DFT results

Calculations on Sr<sub>4</sub>RhAu (Pmmn) (2 + 2 superlattice) with WC yield a density of states within about 0.4 eV of the Fermi level of 0.413 states/eV per atom.
Calculations on HfNiAuSi<sub>2</sub> (I-4m2) with rSCAN yield a density of states within about 0.4 eV of the Fermi level of 0.329 states/eV per atom.
With mBEEF, we obtain for MnFeIr<sub>4</sub>Co<sub>2</sub> (Pmmm) (1 + 1 superlattice) a density of states within about 0.4 eV of the Fermi level of 1.051 states/eV per atom, a spin polarisation near the Fermi level of 7.93 % and a largest spin moment on one atom of 3.065 μB.
Calculations on Rh<sub>3</sub>Mg<sub>2</sub>In (P4/mmm) with rev-vdW-DF2 yield a density of states within about 0.4 eV of the Fermi level of 0.513 states/eV per atom.
Calculations on ζ-Ta4C3 (R-3m) with DFT (LDA) yield a density of states within about 0.4 eV of the Fermi level of 0.260 states/eV per atom.
With DFT (LDA), we obtain for Y<sub>5</sub>P (R-3m) a density of states within about 0.4 eV of the Fermi level of 1.324 states/eV per atom.
With optB86b-vdW, we obtain for Ti<sub>2</sub>CrWMn<sub>2</sub> (P4mm) (1 + 1 superlattice) a density of states within about 0.4 eV of the Fermi level of 0.620 states/eV per atom.
With hybrid DFT (HSE06), we obtain for MgPd<sub>3</sub>Cu<sub>2</sub> (P-3m1) a density of states within about 0.4 eV of the Fermi level of 0.151 states/eV per atom.